With optB88-vdW//r²SCAN+rVV10, we obtain for isopropoxodimethylaluminium adsorbed on a full inhibitor layer of bis(dimethylamino)dimethylsilane (bound by SiMe2(NMe2)2 + H* → SiC4H12N* + C2H7N; 2.1 per nm²), less one molecule per cell, on a-SiO2 (4.1 OH/nm²) (1.45 nm² supercell) (remark: not checked against measurements; one patch of a glass that a learned potential made; the reference layer relaxed to a lower form; the slab has a lower form) a molecular adsorption energy (negative if bound) of -1.69 eV.